| compound | symmetry | system | theory | remark | result |
|---|---|---|---|---|---|
| tantalum heminitride | P-3m1, trigonal | freestanding 0.47 nm thick membrane with (01-11) surface orientation, made, slab of 6 atomic planes cleaved to leave Ta 0.18 Å above the underlying N plane on each face, conduction along [11-2-3] at 300 K | PBEsol + non-self-consistent spin-orbit coupling on rescaled r²SCAN geometries | not checked against measurements; very sensitive to the Fermi level | Sharvin conductance per width GSh/W at a Fermi-level offset of -0.2 eV 2.18 G₀/nm; Sharvin conductance per width GSh/W at a Fermi-level offset of -0.1 eV 2.44 G₀/nm; Sharvin conductance per width GSh/W at a Fermi-level offset of +0.1 eV 5.42 G₀/nm; Sharvin conductance per width GSh/W at a Fermi-level offset of +0.2 eV 5.98 G₀/nm |
| tantalum(IV) carbide | Fm-3m, cubic | freestanding 1.11 nm thick membrane with (110) surface orientation, made, 7-layer slab at 300 K, current in the [001] direction | r2SCAN | not checked against measurements | Sharvin conductance per width GSh/W at a Fermi-level offset of -0.2 eV 9.95 G₀/nm; Sharvin conductance per width GSh/W at a Fermi-level offset of -0.1 eV 9.97 G₀/nm; Sharvin conductance per width GSh/W at a Fermi-level offset of +0.1 eV 10.6 G₀/nm; Sharvin conductance per width GSh/W at a Fermi-level offset of +0.2 eV 10.6 G₀/nm |
| CoSi | P213 | free-standing 3.07 nm thick (100) film, 56 atomic layers, both faces Co/Si-terminated and cut 1.32 Å above the next Co/Si layer, 300 K, current along the less conductive in-plane <100> axis | r2SCAN | not checked against measurements; magnetic here, unlike the bulk, perhaps spuriously; functionals differ widely on its moments | width-normalized ballistic conductance 4.79 G₀/nm; specific ballistic conductance Gb/A 0.121 ×10¹⁵ S/m²; (G_bal/A)/(G_bal/A)_bulk 1.84; conductivity normalised by its bulk value at the same constant τ 1.77; majority-spin fraction of the ballistic conductance 40 % |
| Al3Pt2 | P-3m1, trigonal | freestanding 0.63 nm thick membrane with (01-12) surface orientation, made, 9-layer slab at 300 K, current in the [2-1-10] direction | PBEsol + non-self-consistent spin-orbit coupling on rescaled r²SCAN geometries | not checked against measurements | Sharvin conductance per width GSh/W at a Fermi-level offset of -0.2 eV 4.20 G₀/nm; Sharvin conductance per width GSh/W at a Fermi-level offset of -0.1 eV 4.34 G₀/nm; Sharvin conductance per width GSh/W at a Fermi-level offset of +0.1 eV 3.73 G₀/nm; Sharvin conductance per width GSh/W at a Fermi-level offset of +0.2 eV 3.22 G₀/nm |
| palladium monosilicide | Pnma, orthorhombic | freestanding 0.52 nm thick membrane with (010) surface orientation, made, 3-layer slab at 300 K, current in the [001] direction | r2SCAN | not checked against measurements | width-normalized ballistic conductance 3.61 G₀/nm; specific ballistic conductance Gb/A 0.540 ×10¹⁵ S/m²; (G_bal/A)/(G_bal/A)_bulk 1.18; conductivity normalised by its bulk value at the same constant τ 0.816 |
| osmium monosilicide | Pm-3m, cubic | freestanding 0.73 nm thick membrane with (100) surface orientation, made, 5 atomic layers, Si-terminated on both sides, T = 300 K, transport along [011] | PBEsol on rescaled r²SCAN geometries | not checked against measurements; a lower magnetic state may have been missed; functionals differ widely on its moments | width-normalized ballistic conductance 9.35 G₀/nm; specific ballistic conductance Gb/A 0.987 ×10¹⁵ S/m²; (G_bal/A)/(G_bal/A)_bulk 2.10; conductivity normalised by its bulk value at the same constant τ 0.738 |
| Al3Zr | I4/mmm | free-standing 1.94 nm thick (001) film, D023 structure, 13 atomic layers, both faces Al-terminated and cut 2.14 Å above the next Al/Zr layer, 300 K, current along [010] | RPBE on rescaled r²SCAN geometries | not checked against measurements | Sharvin conductance per width GSh/W at a Fermi-level offset of -0.2 eV 9.94 G₀/nm; Sharvin conductance per width GSh/W at a Fermi-level offset of -0.1 eV 11.6 G₀/nm; Sharvin conductance per width GSh/W at a Fermi-level offset of +0.1 eV 13.5 G₀/nm; Sharvin conductance per width GSh/W at a Fermi-level offset of +0.2 eV 13.6 G₀/nm |
| tantalum disilicide | P6222, hexagonal | freestanding 0.37 nm thick membrane with (10-10) surface orientation, made, 5 atomic planes thick, silicon outermost on each side, initially 0.66 Å from the silicon plane beneath, conduction along [0001] at 300 K | r2SCAN | not checked against measurements | width-normalized ballistic conductance 2.00 G₀/nm; specific ballistic conductance Gb/A 0.421 ×10¹⁵ S/m²; (G_bal/A)/(G_bal/A)_bulk 1.26; conductivity normalised by its bulk value at the same constant τ 1.24 |